PBEsol + transition-state theory with r2SCAN vibrations gives zirconium monosilicide (space group #63) (0.2 at.% excess Zr) (remark: the same calculation in r2SCAN missed its lab check on diffusion in compounds; a lower path may exist) an Ea of Si net-transport diffusivity (not tracer) at 300 °C, ∥ c of 1.21 eV, a lg D of Si parallel to c at 100 °C, mass-transport diffusivity rather than tracer diffusivity, D in cm² s⁻¹ of -19.8, a lg D of Si parallel to c at 300 °C, mass-transport diffusivity rather than tracer diffusivity, D in cm² s⁻¹ of -14.1 and a lg D of Si parallel to c at 400 °C, mass-transport diffusivity rather than tracer diffusivity, D in cm² s⁻¹ of -12.5. transition-state theory on optB88-vdW//r2SCAN+rVV10 (no better than guessing on published processes) gives the initial uptake of MoCl5 after the inhibitor acetylacetone (enol) (100 Pa; a layer with a one-molecule gap in each cell wherever it stays) on wurtzite CoO(0001) with 5.7 bridging OH per nm² (a model of cobalt's native oxide) versus amorphous SiO2 with 4.1 OH per nm² (precursor at 10 Pa) (remark: r2SCAN+rVV10 missed its lab check on sticking probabilities; first steps on ideal surfaces, not a film's selectivity; one patch of a glass that a learned potential made; the slab has a lower form; this approach missed its lab check on selectivity; this method nearly closes the oxide's gap; uptake on SiO2 may be too low; uptake on oxidised Co may be too high) a decades of uptake selectivity, oxidised Co over SiO₂, at 250 °C of 0.0. r2SCAN on HSE06 geometries predicts that the point defect Vac_Si in alpha-quartz silica (space group #154) (charge -3, spin 1/2, about C1 symmetry, nucleus: O with 1 Si at 1.57 Å, 2.35 Å from the atom with the most spin) (remark: HSE06, which gave the structure, may spread the hole too far; in a test radical the isotropic part was over 25% off the all-electron value) has an isotropic hyperfine parameter a for ¹⁷O of -129 MHz and a ¹⁷O dipolar hyperfine coupling T (A∥ = a_iso + 2T) of -46.6 MHz. optB88-vdW//r2SCAN+rVV10 predicts that an inhibitor layer of 1,2-ethanedithiol (bound by ethanedithiol + NH2* → C2H5S2* + NH3) on amorphous Si₃N₄, surface groups: 4.3 NH₂/nm² + 4.3 NH/nm² (1.16 nm² cell) (remark: r2SCAN+rVV10 missed its lab check on layers' densities and losses; one patch of a glass that a learned potential made; the slab has a lower form; this layer may not form) has a reaction energy per added molecule from 0 to 0.9 per nm² of -0.57 eV, a reaction energy per added molecule from 0.9 to 1.7 per nm² of -0.45 eV, a reaction energy per added molecule from 1.7 to 2.6 per nm² of -0.52 eV, a reaction energy per added molecule from 2.6 to 3.4 per nm² of -0.12 eV and a reaction energy per added molecule from 3.4 to 4.3 per nm² of 0.16 eV. ωB97M-V/SMD//B3LYP-D4 with 12 explicit outer waters gives [YF₄(OH)(H₂O)]²⁻(aq) (octahedral, singlet) a total IAO charge on the outer water molecules of -0.59 e. LAK + Boltzmann transport with a constant relaxation time gives sodium iridium oxide (NaIrO₃) (space group #63) (r2SCAN structure, axes a < c < b) (remark: the same calculation in r2SCAN missed its lab check on Hall coefficients for a constant mean free path; so anisotropic that a polycrystal's value can lie far from the mean; numerically unsure, as it hardly conducts in one direction) an ordinary Hall coefficient R0 at 295 K in a weak field parallel to a (negative for electron-like carriers) of -3.97 ×10⁻¹⁰ m³/C, a weak-field ordinary Hall coefficient at 295 K with the magnetic field along the b axis of -1.60 ×10⁻¹⁰ m³/C, an ordinary weak-field Hall coefficient at 295 K with the field along the c axis (negative for electron-like carriers) of 1.17 ×10⁻¹⁰ m³/C and an ordinary RH at 295 K (low-field limit, directional average, negative if electron-like) of -1.47 ×10⁻¹⁰ m³/C. HSE06 on r2SCAN geometries gives a Ga atom (bonded to 4 O; 3.05 Å from the defect) at an O vacancy holding one H (charge +1; as H on metal; the missing O was bonded to 1 In and 2 Ga; nearest metals Ga at 2.1 Å, Ga at 2.5 Å, In at 3.1 Å, Ga at 3.2 Å and Ga at 3.6 Å) in a-In-Ga-O (cation ratio In:Ga = 2:1) (remark: such values missed their lab check; a learned potential made the glass) a nuclear quadrupole coupling constant C_Q of ⁷¹Ga of -7.6 MHz. r2SCAN with HSE06 band edges predicts that Pb on Zr's site in ZrO2 (space group P42/nmc) has a ZPL (e⁻ capture at q = -1) of 2.90 eV, a reorganisation energy λ for electron capture by a centre of charge -1 of 0.97 eV, an average vibrational quantum for electron capture by a centre of charge -1 of 62 meV, a Huang–Rhys factor (lower bound) for electron capture in the -1 charge state of 15.7, a classical nonradiative multiphonon (NMP) barrier for electron capture in charge state -1 of 0.96 eV and a 300 K emission peak width (FWHM) for capture of a CBM electron by the -1 charge state of 0.63 eV. harmonic transition-state theory on RPBE//rev-vdW-DF2 gives the reaction CH3C* → CH3* + C* on Si-terminated hexagonal MoSi2(10-11) a log10 of the rate constant of the forward reaction in s⁻¹ at 200 °C of -7.6, a log10 of the rate constant of the forward reaction in s⁻¹ at 300 °C of -4.0, a log10 of the rate constant of the forward reaction in s⁻¹ at 400 °C of -1.5 and a log10 of the backward rate constant in site⁻¹ s⁻¹ at 300 °C and unit coverages of -5.6. LAK on r2SCAN geometries predicts that an O atom (bonded to 1 In, 1 Ga and 1 Zn; to 1 In, 1 Ga and 2 Zn without the defect; 3.20 Å from the defect) at interstitial H (charge -1; as a hydroxyl; nearest metals Ga at 2.5 Å, Ga at 2.5 Å, Zn at 2.6 Å, Zn at 3.0 Å and In at 3.3 Å) in amorphous form of InGaZnO₄ (remark: such values missed their lab check; a learned potential made the glass; it may ionize in a larger cell; metals trap two of the electrons, and in HSE06 such forms are almost never as stable as charge +1; includes a lasting rearrangement of the glass) has a ¹⁷O QCC (C_Q) of 4.43 MHz. binary-encounter-Bethe (BEB) theory on Hartree-Fock orbitals with an ωB97M-V threshold gives gaseous 1,4-C6H4(NH2)2 (name: 1,4-diaminobenzene) (remark: not checked against measurements) an electron collisional ionisation rate coefficient in a Maxwellian plasma with kT_e = 2 eV of 1.1e-15 m³/s, an electron collisional ionisation rate coefficient in a Maxwellian plasma with kT_e = 3 eV of 5.7e-15 m³/s, an electron collisional ionisation rate coefficient in a Maxwellian plasma with kT_e = 5 eV of 2.8e-14 m³/s and an electron collisional ionisation rate coefficient in a Maxwellian plasma with kT_e = 10 eV of 1.3e-13 m³/s. r2SCAN (VASP) predicts that B on Al's site at the intrinsic stacking fault on (111) in AlP (space group F-43m) (charge 0) has a boron Bader net charge at the nearest site to the fault plane of 0.5 e, a distance from B on the site closest to the fault plane to its nearest P neighbor of 2.076 Å, a B off-site displacement (site nearest the fault plane) of 0.00 Å, a Bader charge of B far from the fault of 0.5 e, a smallest boron–phosphorus separation well away from the fault of 2.074 Å and a B off-site displacement (far from the fault plane) of 0.00 Å.